Calculated properties

- AlTa2W5 (space group Pm): MACE-MPA-0 (machine-learned potential) formation energy per atom -0.01 eV per atom